Calculated properties

[a mean-field microkinetic model on r²SCAN+rVV10//rev-vdW-DF2 (worse than guessing on published processes)] thermal atomic layer deposition of Mo on Mo(110) using Mo((CH3)3CN)2Cl2 followed by H2, doses: 10 Pa for 2 s then 100 Pa for 10 s, with 5 s purges (remark: this model missed its lab check; the model has no sink for the precursor's carbon, so any that stays limits growth; no growth of Mo, with solid C favoured; that may be false, as this functional puts deposition too far uphill): net Mo GPC at 100 °C = 0.00 atoms/nm²
[a mean-field microkinetic model on optB88-vdW//rev-vdW-DF2 (worse than guessing on published processes)] thermal-mode ALD of MoSi2, step 1 MoF5, step 2 SiH3CH3, on the Si-terminated tetragonal MoSi2(112) growth surface, doses: 10 Pa for 2 s then 100 Pa for 10 s, with 5 s purges (remark: this model missed its lab check; growth from the precursor alone may be false; saturation is unsure, as dense layers rebuild the surface; unlimited, CVD-like growth from an endless supply of gas, off the film's composition, with solid Mo2C favoured): net Mo GPC at 100 °C = 160 atoms/nm², net Si GPC at 100 °C = 0.00 atoms/nm²
[a mean-field microkinetic model on r²SCAN+rVV10//rev-vdW-DF2 (worse than guessing on published processes)] thermal atomic layer deposition of Mo3Si from Mo(PF3)6, followed by SiHCl3 and then H2, on the Si-terminated Mo3Si(110) surface, doses: 10 Pa for 2 s then 100 Pa for 10 s then 100 Pa for 10 s, with 5 s purges (remark: this model missed its lab check; no growth of Mo3Si; that may be false, as this functional puts deposition too far uphill): net Mo GPC at 400 °C = 0.00 atoms/nm², net Si GPC at 400 °C = 0.00 atoms/nm²